Simulation summary

Within HSE06@PBE, Al₂As₂GaP [P3m1] is found to have a calculated E_gap of 1.9 eV.
O₆Si₂Zr [C222] was studied in PBE (remark: doubtful), where its orientationally averaged effective hole mass (harmonic average) equals 1.921 m_e.